First-principles data

We ran r2SCAN+rVV10 on BaYAuSeS2 (space group Cmcm) and found that its Ba 5p PDOS per atom integrated over occupied states is 6.0, its occupied Ba 5p band centre relative to the VBM is -12.88 eV, its Y 4d PDOS per atom integrated over occupied states is 1.9, its Au 5d PDOS per atom integrated over occupied states is 9.6, its occupied Au 5d band centre relative to the VBM is -3.87 eV and its Se 4p PDOS per atom integrated over occupied states is 4.9. We ran r2SCAN on NbVFe2Sb2 (space group Pm) and found that its Nb 4d PDOS per atom integrated over occupied states is 4.3, its occupied Nb 4d band center relative to the Fermi level is -2.58 eV, its V 3d PDOS per atom integrated over occupied states is 3.9, its occupied V 3d band center relative to the Fermi level is -1.96 eV, its Fe 3d PDOS per atom integrated over occupied states is 7.1 and its occupied Fe 3d band center relative to the Fermi level is -1.82 eV.